DFT results

DFT (PBEsol) gives Al$_2$CuRh [P4/mmm] a resistivity at 300 K of 10.4 μΩ cm.
DFT (PBEsol) gives ScC$_2$ [P6/mmm] a density of states within about 0.2 eV of the Fermi level of 0.338 states/eV per atom, a mean Fermi velocity of 6.507 10⁵ m/s, a shear modulus (Hill average) of 168.6 GPa, a Young's modulus (Hill average) of 415.8 GPa, an elastic constant C11 of 567.6 GPa and an elastic constant C12 of 136.8 GPa.
WC gives AgNb$_3$ [Cmmm] (on the lattice of Mo3Ag) a density of states within about 0.2 eV of the Fermi level of 0.676 states/eV per atom and a mean Fermi velocity of 4.837 10⁵ m/s.
DFT (PBEsol) gives IrO$_2$ [P4$_2$/mnm] (+1.2% biaxial strain in the (001) plane) a density of states within about 0.2 eV of the Fermi level of 0.485 states/eV per atom, a Drude plasma energy (mean over directions) of 3.879 eV, a Drude plasma energy (in the basal plane) of 4.197 eV, a Drude plasma energy (along c) of 3.147 eV, a resistivity times mean free path, ρλ (mean over directions) of 12.03 10⁻¹⁶ Ω m² and a resistivity times mean free path, ρλ (in the basal plane) of 10.71 10⁻¹⁶ Ω m².